NbWCo4 (P-3m1)
functional: hybrid DFT (HSE06)
density of states N(E) averaged over approximately E<sub>F</sub> ± 0.4 eV: 0.829 states/eV per atom

BiZrY (I4/mmm), substitutional Sb impurity at the Bi site, 1 in every 10 substituted
functional: hybrid DFT (HSE06)
density of states N(E) averaged over approximately E<sub>F</sub> ± 0.4 eV: 0.805 states/eV per atom

GaPd<sub>3</sub>Ca<sub>2</sub>Ge<sub>4</sub> (P-4m2)
functional: BEEF-vdW
density of states N(E) averaged over approximately E<sub>F</sub> ± 0.4 eV: 0.390 states/eV per atom

HfMnAs<sub>2</sub> (P-3m1)
functional: optPBE-vdW
density of states N(E) averaged over approximately E<sub>F</sub> ± 0.4 eV: 0.446 states/eV per atom
spin polarization around the Fermi energy: -15.88 %
largest atomic spin magnetic moment: 3.600 Bohr magnetons

Ca<sub>3</sub>Sr<sub>2</sub>Ba (P4/mmm), substitutional Y impurity at the Sr site, 1 in every 8 substituted
functional: r2SCAN+SOC
density of states N(E) averaged over approximately E<sub>F</sub> ± 0.4 eV: 1.433 states/eV per atom

Ga<sub>4</sub>Ag<sub>8</sub>Sr (C2/m), neutral Ga vacancy, cell size N<sub>atoms</sub> = 26
functional: r2SCAN+SOC
density of states N(E) averaged over approximately E<sub>F</sub> ± 0.4 eV: 0.319 states/eV per atom

hexagonal YSi<sub>2</sub>
functional: optB88-vdW
density of states N(E) averaged over approximately E<sub>F</sub> ± 0.4 eV: 0.535 states/eV per atom

Al<sub>2</sub>Ag<sub>2</sub>La (P4/nmm), neutral Al vacancy (5-fold site), cell size N<sub>atoms</sub> = 40
functional: hybrid DFT (HSE06)
density of states N(E) averaged over approximately E<sub>F</sub> ± 0.4 eV: 0.497 states/eV per atom

Ga<sub>3</sub>InP<sub>3</sub>Sb (Pmm2), neutral In vacancy, cell size N<sub>atoms</sub> = 32
functional: DFT-PBEsol
density of states N(E) averaged over approximately E<sub>F</sub> ± 0.4 eV: 0.197 states/eV per atom

Ag<sub>4</sub>TiSc (P4/mmm)
functional: MS0
density of states N(E) averaged over approximately E<sub>F</sub> ± 0.4 eV: 0.386 states/eV per atom
spin polarization around the Fermi energy: 10.43 %
largest atomic spin magnetic moment: 0.702 Bohr magnetons

L10 PtCo (P4/mmm), substitutional Au impurity at the Co site, 1 in every 16 substituted
functional: r2SCAN+rVV10
remark: doubtful: the cells may be in different spin or electronic states, so their differences needn't come from the stated change
density of states N(E) averaged over approximately E<sub>F</sub> ± 0.4 eV: 0.734 states/eV per atom
spin polarization around the Fermi energy: -58.41 %

Y3MnAl3Si2 (P-62m), Sc-for-Y substitution, 1 in every 9 substituted
functional: hybrid DFT (HSE06)
remark: not the ground state
density of states N(E) averaged over approximately E<sub>F</sub> ± 0.4 eV: 0.350 states/eV per atom
spin polarization around the Fermi energy: 1.45 %
net spin magnetization integrated over the cell: 10.19 Bohr magnetons
largest atomic spin magnetic moment: 3.835 Bohr magnetons

Pd<sub>4</sub>La<sub>2</sub>Ge<sub>3</sub>As (P4mm), neutral La vacancy (next to 8 Ge and 8 Pd), cell size N<sub>atoms</sub> = 30
functional: optB88-vdW
density of states N(E) averaged over approximately E<sub>F</sub> ± 0.4 eV: 0.535 states/eV per atom

PdPt<sub>14</sub>W (P4/mmm), neutral W on the Pt site (site 2 of 5), cell size N<sub>atoms</sub> = 32
functional: DFT-PBEsol
density of states N(E) averaged over approximately E<sub>F</sub> ± 0.4 eV: 1.122 states/eV per atom

W<sub>13</sub>ZrB<sub>14</sub> (C2)
functional: HSE12
density of states N(E) averaged over approximately E<sub>F</sub> ± 0.4 eV: 0.282 states/eV per atom

NbTi5C6 (P-3m1), neutral C vacancy (site 1 of 3), 48-atom cell
functional: hybrid DFT (HSE06)
density of states N(E) averaged over approximately E<sub>F</sub> ± 0.4 eV: 0.198 states/eV per atom